Calculated properties

We ran PBE0-D3(BJ)//ωB97X-D3(BJ) on the gas-phase dissociative ionization e⁻ + nBuOH → CH3CH2CH2CHOH⁺ + H + 2 e⁻ (parent molecule: 1-butanol) and found that its 0 K thermochemical threshold energy is 10.30 eV. We ran ωB97M-V/SMD//B3LYP-D4 with no outer waters on aqueous [Cu(NH2OH)2(H2O)]⁺ (T-shaped, singlet, ligand bound by 2 amine N, protonated at O on N ×2; ligand, in any protonation state: hydroxylamine) and found that its Wiberg bond order between copper and the ligand's amine nitrogen is 0.26 and its Cu–O(H2O) WBI is 0.04. We ran DFT-LDA on polar orthorhombic (Pca21) Hf₀.₅Zr₀.₅O₂ with Y on 6.25% of the cation sites and Ta on 6.25% of the cation sites (at zero stress, single quasirandom Hf₁₄Zr₁₄Y₂Ta₂O₆₄ supercell without domain walls, tensor axes: 1 long axis, 3 along P (P = 0 in fluorite)) (remark: not checked against measurements) and found that its piezoelectric modulus e33 is -1.63 C m⁻², its piezoelectric modulus e31 is -1.27 C m⁻², its piezoelectric modulus e32 is -1.49 C m⁻², its piezoelectric modulus e15 is -0.16 C m⁻² and its piezoelectric modulus e24 is 0.76 C m⁻². When SiCl₃CH₃* → CH₃* + SiCl₃* on W(110) is calculated with RPBE//rev-vdW-DF2 (remark: the path may rise further; only an estimate, as no saddle converged; further bonds break past the saddle; the reactant is unbound in this method, so this means little), the activation energy from the adsorbed reactant is 0.13 eV. We ran r²SCAN on r²SCAN+rVV10 geometries on an N atom (in C2H6N; bonded to 2 C, and to Zr of the surface) of the adsorbed product of the step Hf(NMe2)4 → Hf(NMe2)3* + NMe2* on pristine monoclinic ZrO₂(-111) (surface coverage 0.75 nm⁻²) (remark: the product may have lower forms) and found that its ground-state q_Bader(N) is -1.29 e, its net Bader charge of the core-ionized nitrogen atom, core-hole charge included is -1.20 e and its change in adsorbate Bader electron population from the ground state to the core-hole state (overestimates electron transfer) is 0.31. When the aqueous conversion of [ScF(H2O)5]²⁺ (octahedral, singlet) to [ScF(H2O)6]²⁺ (pentagonal bipyramidal, singlet) (balanced by liquid water) is calculated with r²SCAN-D4/SMD//B3LYP-D4 with no outer waters (remark: not checked against measurements), the standard Gibbs energy change at 25 °C is 7.0 kJ/mol. When the gas-phase dissociative ionization e⁻ + AlH2(nPr) → AlH(nPr) + H⁺ + 2 e⁻ is calculated with CCSD(T)//ωB97X-D3(BJ) (remark: not checked against measurements), the 0 K thermochemical threshold energy is 17.20 eV. When O_i in a-InGaZnO₄ (site forming a peroxide in charge state 0, one O bonded to Ga (1.88 Å) and Zn (1.98 Å), the other to Zn (2.02 Å) and In (2.45 Å)) is calculated with DD-PBE0 (remark: a learned potential made the glass; not checked against measurements, and a related check on crystals missed; one site in one model; includes a lasting rearrangement of the glass), the (0/-2) CTL below the CBM is 1.59 eV and the (0/-2) CTL above the VBM is 1.93 eV. We ran scalar-relativistic Hartree-Fock on the Cu–Pd pair (neutral atoms, isolated) (lowest electronic state found, head-on collision, vs. center-of-mass energy) (remark: not checked against measurements) and found that its classical turning point at 1 eV is 1.972 angstrom, its classical turning point at 3 eV is 1.805 angstrom, its classical turning point at 10 eV is 1.575 angstrom, its classical turning point at 30 eV is 1.340 angstrom, its classical turning point at 100 eV is 1.068 angstrom and its classical turning point at 300 eV is 0.831 angstrom. When Cd-site Y (Y_Cd) in cubic CdS (F-43m) is calculated with r2SCAN meta-GGA, the Bader charge on Y for defect charge state q = +1 is 2.01 e. When CH₃CCH adsorbed on the Al-terminated Al₃Ta(110) surface is calculated with rev-vdW-DF2, the ΔZPVE on adsorption is 0.05 eV, the sum of net atomic Bader charges over the adsorbate is -1.63 e, the work function shift on adsorption at 1 adsorbate per 1.4 nm² is -0.13 eV and the top harmonic vibrational frequency of the adsorbed species is 2976 cm-1. We ran r²SCAN with HSE06 band edges on Hf-site Bi (Bi_Hf) in t-HfO₂ (chemical potentials referenced to the elemental phases) (remark: not checked against measurements) and found that its defect formation energy with E_F halfway between the VBM and CBM is 7.83 eV and its favored charge state for the Fermi level at the gap center is -1 e. When an antiparallel bilayer of CdI2-type PbCl2 on InSe in AbbA BaC stacking (sites lettered from the bottom, anions in capitals, strained to a common lattice) is calculated with r²SCAN+rVV10 (remark: not checked against measurements), the VB maximum position w.r.t. the vacuum above the slab (at 0.19 of the Γ→K segment) is -6.089 eV, the contribution of layer 1 from the bottom to the valence band maximum is 96 %, the contribution of layer 2 from the bottom to the valence band maximum is 4 %, the energy of the conduction band bottom at the zone centre with the top-side vacuum level set to zero is -4.355 eV, the layer-resolved CBM weight (layer 1, numbered bottom to top) is 91 % and the layer-resolved CBM weight (layer 2, numbered bottom to top) is 9 %. We ran r2SCAN meta-GGA on a Zr substitutional (Zr_Al) in Al (remark: the same calculation in PBEsol missed its lab check) and found that its Ω_rel is 9.2 Å^3, its biaxial strain coefficient of the formation energy, (111) plane, tensile strain positive is -63 meV/% and its strain derivative of the defect formation energy under uniaxial tension along [100] is -18 meV/%. When TiCl₄ on Cl-terminated Ge(111), all top-layer Ge dangling bonds capped by Cl (adsorbed without dissociation, 0.80/nm²) is calculated with HSE06-D3//r²SCAN+rVV10 (remark: not checked against measurements), the binding energy to the surface (negative if bound) is -0.41 eV. We ran LAK on Ag3 Ca5 (I4/mcm) (r2SCAN lattice parameters and atomic positions) and found that its ballistic conductance per unit area across the (001) plane is 0.336 ×10¹⁵ S/m², its ballistic conductance per unit area across the (100) plane is 0.376 ×10¹⁵ S/m², its ballistic conductance per unit area across the (110) plane is 0.372 ×10¹⁵ S/m², its ballistic conductance per unit area across the (101) plane is 0.368 ×10¹⁵ S/m² and its ballistic conductance per unit area across the (111) plane is 0.371 ×10¹⁵ S/m². We ran PBE0-D3(BJ)//ωB97X-D3(BJ) on the gas-phase dissociation TaMe4 → TaMe3 + CH3 (remark: not checked against measurements; a structure keeps a stray imaginary mode; a ground state's spin is unsure) and found that its energy required to break the bond at T = 0 K is 3.07 eV. We ran ωB97M-V//ωB97X-D3(BJ) on gaseous BCl(NH3) (name: amminechloroboron) (remark: not checked against measurements; the ion is at best metastable) and found that its anion VDE (anion is a weakly bound complex of fragments) is 1.64 eV. We ran r²SCAN-D4/SMD//B3LYP-D4 on the wet-etch reaction in which aqueous HF₂⁻ cleaves the Si-N bond of SiH(NH₂)₂-NHSiH₃ (a molecular model of polysilazane or H-rich nitride) (3 extra explicit H2O, [etchant] = 1 M, associative pathway) (remark: this method missed its lab check) and found that its ΔG(separated reactants → reactant complex) at 25 °C is 15.5 kJ/mol, its free energy of the Si–F bond-forming transition state TS1 relative to the isolated reactants at 25 °C is 29.2 kJ/mol, its ΔG(INT1, adduct) at 25 °C relative to separated reactants is -43.3 kJ/mol, its G_rel(TS2) at 25 °C (Si–F bond making, isolated reactants = 0) is 23.1 kJ/mol, its Gibbs free energy of the second intermediate (adduct) relative to the separated reactants at 25 °C is -7.5 kJ/mol and its TS3 free energy referenced to the free reactants (H transfer, 25 °C) is 4.3 kJ/mol. We ran r²SCAN ΔSCF on r²SCAN+rVV10 geometries on a Si atom (in Cl2HSi; bonded to H and 2 Cl, and to N of the surface) of the adsorbed product of the step N-H* + SiHCl3 → N-SiHCl2* + HCl on Si₃N₄(0001) (β phase, NH₂: 6.0 nm⁻², NH: 6.0 nm⁻²) (surface coverage 0.67 nm⁻²) (remark: not checked against measurements; the product may have lower forms) and found that its Si 2p3/2 BE relative to that of Si coordinated to H and 3 Cl in SiHCl₃ vapor is -2.88 eV, its initial-state part of the Si 2p3/2 shift (relative to Si bonded to H and 3 Cl in gaseous SiHCl3) is -1.79 eV and its final-state (screening) part of the Si 2p3/2 shift (relative to Si bonded to H and 3 Cl in gaseous SiHCl3) is -1.09 eV. When the reaction In(PMe3)* + 3 F* → In vacancy + InF3(PMe3)(g) at a top In atom (originally bonded to 6 F) on InF₃ (01-12) surface (periodic surface cell, 1.17 nm² in area) is calculated with ωB97M-V//r²SCAN+rVV10 (remark: not checked against measurements), the energy to desorb the etch product is 4.77 eV. When the Cl–As pair (neutral atoms, isolated) (state: lowest found, ratio: interaction energy / unscreened nuclear repulsion energy) is calculated with scalar-relativistic r²SCAN (remark: not checked against measurements), the interatomic screening function at 0.5 Å separation is 0.0684, the interatomic screening function at 0.6 Å separation is 0.0449, the interatomic screening function at 0.7 Å separation is 0.0307, the interatomic screening function at 0.8 Å separation is 0.0220, the interatomic screening function at 0.9 Å separation is 0.0162 and the interatomic screening function at 1 Å separation is 0.0119. We ran r²SCAN+rVV10 on Ge-doped polar orthorhombic (Pca2_1) ZrO₂ with Ge on 6.25% of the cation sites and uncompensated vacancies on 3.12% of the O sites (stress-free, one Zr₃₀Ge₂O₆₂ SQS, homogeneous ferroelectric reversal along the tetragonal-mediated path) (remark: not checked against measurements; the tetragonal structure is distorted; the reversed state isn't stable) and found that its barrier height to the tetragonal (t) phase is 22.2 meV per formula unit. We ran RPBE//rev-vdW-DF2 on the (1 1 0) facet of Al1 Mo3 (Pm-3n) (outer planes as cut: Mo2/Mo2/Al2/Mo2 at depths of 0.0/0.9/1.8/2.6 Å) (remark: not checked against measurements) and found that its surface energy γ (at mid-range chemical potentials) is 3.23 J/m². We ran DFT (PBEsol) on Ag substituting for Mo at the (112)[1-10] symmetric tilt grain boundary in C11b MoSi2 (1.22 solute atoms per nm²) (remark: not checked against measurements) and found that its segregation energy from the same sort of site in bulk MoSi₂ (negative if bound) at the most stable site is -0.78 eV. We ran RPBE//r²SCAN+rVV10 on the reaction Sn* + F* + Ga(NMe2)3(g) → Sn(NMe2)* + GaF(NMe2)2(g) at a top Sn atom (originally bonded to 6 F) on SnF₄ (001) surface (periodic surface cell, 1.65 nm² in area) (remark: not checked against measurements) and found that its ΔE_rxn for the ligand-uptake step is -0.47 eV. When SiCl₂ adsorbed on Si-terminated TiSi₂(111) (Strukturbericht C54) is calculated with RPBE//rev-vdW-DF2 (remark: the same calculation in rev-vdW-DF2 missed its lab check on binding energies), the harmonic free energy of adsorption at 10 Pa and 200 °C is 0.03 eV, the harmonic free energy of adsorption at 10 Pa and 300 °C is 0.28 eV and the harmonic free energy of adsorption at 10 Pa and 400 °C is 0.53 eV. When V_O near the SiO₂/Si(001) interface, model 2 (0.3 Å into the amorphous SiO2 from interface 1, total charge 0, reaction: Si-Si + H2O → Si-OH + H-Si) is calculated with HISS (remark: one path at one site in one model; the bonds that change differ from those named; not checked against measurements), the E_a (forward) is 0.24 eV, the reverse barrier is 2.18 eV and the ΔE = E_final − E_initial is -1.93 eV. When an O atom (bonded to 2 Si at 1.64 Å with an angle of 176°; 1.0 Å from the defect's centre; 1.0 Å into the Si from the interface) at a Si vacancy (charge -2; 0.6 Å into the Si from the interface) in a stack of Si4O5N2 on Si(001) is calculated with HSE06 hybrid DFT (remark: one small model of the interface; atoms move off their sites), the IAO partial charge on O in the ground state is -0.90 e. When the reaction AsH3(g) → AsH2* + H* (dissociative adsorption; AsH2 goes to the Si atom and H to the Ge atom) at the two atoms of one dimer (bare Si and bare Ge) on otherwise H-covered Si(001)-2×1 (2.36 nm² cell) is calculated with RPBE//r²SCAN+rVV10 (remark: r2SCAN+rVV10 missed its lab check on barriers), the activation barrier from the adsorbed state is 0.58 eV, the transition-state energy relative to the separated reactants is 0.22 eV and the reverse barrier is 1.79 eV. When originally unterminated anatase TiO₂(101) in which 1.7 oxygen atoms per nm² have each been exchanged for 2 fluorine (periodic surface cell, 1.16 nm² in area) is calculated with r²SCAN+rVV10, the Q_Bader (mean, before modification) of surface Ti that ends up bonded to 1 added F is 2.33 e, the ⟨q_Bader⟩ after modification, surface Ti coordinated by 1 added F is 2.38 e, the ⟨d(Ti–O)⟩ of the intact back bonds before modification for surface Ti bonded to 1 of the added F atoms is 1.999 angstrom and the mean Ti–O back-bond length after modification, intact back bonds of surface Ti bonded to 1 added F is 1.939 angstrom. When SiMe3Cl adsorbed on bare monoclinic WO3(001) (adsorbed without dissociation, 0.92/nm²) is calculated with r²SCAN+rVV10, the surface preparation energy (distortion to the adsorption geometry) is 0.12 eV, the E_def(adsorbate) is 0.07 eV, the interaction energy (E_int) of the distorted fragments, adsorbate and surface is -0.99 eV and the nonlocal vdW term of the adsorption energy is -0.44 eV.